| Compound | Case | Theory | Remark | Bulk-to-segregation-site energy difference for the solute, substitutional in bulk RuAl as reference (negative = exothermic segregation) [eV] |
|---|---|---|---|---|
| Ti at a Ru site of the [-111] Σ7 (321) symmetric tilt grain boundary in RuAl with the CsCl structure | Ru substitutional site, 2.1 Å off the boundary plane, 1 solute/1.00 nm² | r²SCAN | not checked against measurements | -0.42 |